First-principles data

Compound  Symmetry  System  Functional  Remark  Threshold defect concentration (10% decrease in lattice thermal conductivity κ$_{lat}$, 300 K) [cm⁻³]
ZnInGaO4  R3m  Fe on In's site, ordered model, neutral, 5 unpaired electrons, averaged over directions  HSE06 (partly with r2SCAN force constants) + T-matrix and Boltzmann transport  the same calculation in r2SCAN missed its lab check; leaves out scattering by the defect's spin or reorientation; the real, disordered material conducts heat much less well  2.3e+20